Q: What does WC give for the (10-10) surface of InSbTe2 (space group R-3m) (5.1 Å film)?
A: The calculated bandgap energy is 0.00 eV.

Q: What does HSE06+D3 give for SbSeCl (space group C2/m)?
A: The calculated smallest valence-to-conduction band gap at the same k-point is 2.043 eV.

Task: estimate the HSE result for the (10$\bar{1}$0) face of IrZrAs (space group #189) (film thickness 5.7 Å).
Answer: calculated bandgap energy 0.00 eV

Q: What does r²SCAN give for the (100) face of Ba$_2$HgSbBi (space group #36) (film thickness 7.4 Å)?
A: The ionization potential is 3.71 eV.

Task: estimate the HSE result for SnPb$_5$Te$_6$ (space group #12).
Answer: calculated bandgap energy 0.93 eV

Task: estimate the GGA-PBEsol result for a Ta-for-Pb substitution (TaPb) in lead(IV) oxide (space group #62) (1 out of 8).
Answer: mean density of states in a window of roughly ±0.4 eV centred on E$_F$ 0.097 states/eV per atom

Task: estimate the r²SCAN result for Al$_3$CuRu$_2$ (space group #65).
Answer: formation energy -0.67 eV per atom

Task: estimate the rVV10 result for Ta$_7$Se$_{12}$ (space group #12).
Answer: formation energy -0.69 eV per atom

Q: What does rev-vdW-DF2 give for In3SbTe6 (space group Pm)?
A: The formation energy is -0.22 eV per atom.

Q: What does GGA-PBEsol give for the (11-20) surface of Hf2ZrSiC4 (space group P3m1) (5.2 Å film)?
A: The ionization potential is 3.66 eV.

Task: estimate the HSE result for SnGe2Si5 (space group I-42m).
Answer: calculated bandgap energy 1.07 eV

Q: What does r2SCAN+SOC give for a neutral Mg-on-In antisite defect (MgIn) in In$_4$Mg$_9$ (space group #87) (39-atom host supercell)?
A: The mean density of states in a window of roughly ±0.4 eV centred on E$_F$ is 0.366 states/eV per atom.

Task: estimate the PET-MAD-S 1.6 (machine-learned potential) result for AlCu$_2$BSe$_4$ (space group #82).
Answer: Hill-averaged shear modulus G$_H$ 36.67 GPa, VRH Young's modulus 94.54 GPa, elastic stiffness constant C$_{11}$ 105.6 GPa, elastic stiffness constant C$_{12}$ 58.22 GPa, elastic stiffness constant C$_{13}$ 59.77 GPa and elastic stiffness constant C$_{33}$ 105.8 GPa

Q: What does HSE give for the (100) face of CuIr$_2$Ta (space group #139) (film thickness 5.9 Å)?
A: The calculated bandgap energy is 0.00 eV.

Task: estimate the MS1 result for As substituting for Se in K2SnSeTe (space group P-1) (1 in 6) (remark: doubtful: the moment doesn't fit the electron count, so bands are partly filled on this k-mesh).
Answer: total magnetic moment per cell 0.658 μB and largest local magnetic moment (spin contribution) 0.073 μB

Task: estimate the BEEF-vdW result for a neutral Hf vacancy (VHf) in MnHf$_2$Ba$_3$O$_9$ (space group #164) (30-atom cell, μ$_i$ = μ$_i$(pure element)) (remark: doubtful: it includes the strain energy of another functional's geometry).
Answer: formation energy E$_f$ 14.26 eV